First-principles data

[ωB97M-V//ωB97X-D3(BJ)] gas-phase dissociation CH2=CMeCOOMe⁺ → CH3OCO⁺ + CH3CCH2, parent molecule: methyl methacrylate (remark: not checked against measurements): energy of dissociation at 0 K = 2.29 eV
[r2SCAN] C-doped Σ5 (001) twist grain boundary in fcc Rh, most stable interstitial site, one solute atom per 0.72 nm² (remark: this method missed its lab check): impurity segregation energy, bulk Rh interstitial site as zero (negative = exothermic segregation) = -0.58 eV
[r²SCAN+rVV10] clean Ir(111) surface, MoO2Cl2 adsorbed, 1.02 nm² cell (remark: the adsorbed molecule has a nearly broken bond): shift in the slab cell's dipole moment caused by adsorption (positive end towards vacuum counted as positive) = -0.12 e Å, ΔΦ = 0.20 eV, zero-point energy correction to the adsorption energy = 0.01 eV, harmonic adsorption entropy at 250 °C and 1 bar = -192 J/(mol K)
[r²SCAN+rVV10] nickel adatom on free-standing single-layer 1T-HfS2: q at EF = E_VBM + Eg/2 = 0.00 e
[transition-state theory on r²SCAN-D4//PBE0-D3(BJ)] gas-phase reaction Ti(nPr)(NMe2)3 → TiH(NMe2)3 + propene (remark: not checked against measurements): log10(k∞/s⁻¹) at 200 °C = -2.9, log10(k∞/s⁻¹) at 300 °C = -0.1, log10(k∞/s⁻¹) at 400 °C = 1.9
[HSE06] •Si≡Si3 defect near the Al2O3/Si(001) interface, 0.9 Å into the Si from interface 1, the upper (001) face of Si against Al2O3, total charge +1, reaction: Si-H + H on an anion → bare Si + H2 (remark: one path at one site in one model; the end was held apart, and is no minimum; this method missed its lab check): energy of the final configuration relative to an isolated uncharged dangling bond, H2 in vacuum and a hole at the valence-band maximum of silicon = 0.29 eV
[HSE06] O vacancy close to the interface between SiO2 and 4H-SiC(11-20), 1.7 Å into the amorphous SiO2 from interface 2, at a site bonded to 2 Si (remark: one site in one model): net spin moment of the cell at charge -1 = 1 μB, shortest Si···Si separation across the vacancy, charge state -1 = 2.50 angstrom, maximum Hirshfeld spin moment on a single atom (Si), charge state -1 = 0.44 μB
[r2SCAN] amorphous In-Zn-O with In:Zn = 1:3, O atom (bonded to 1 In and 3 Zn; 2.15 Å from the defect) at an O vacancy holding two H (charge +2; as one H on metal and a hydroxyl; the missing O was bonded to 3 In and 1 Zn; nearest metals Zn at 2.1 Å, In at 2.1 Å, In at 2.2 Å, In at 2.7 Å and Zn at 2.8 Å) (remark: not checked against measurements; a learned potential made the glass; without the cell's charged background, about 0.2 eV higher per unit of positive charge; with the core hole its sign may differ): O 1s BE shift (initial state only) vs. mean O BE of the defect-free film = 0.03 eV, initial-state contribution to the O 1s binding energy shift, referenced to the same atom with no defect present = -0.01 eV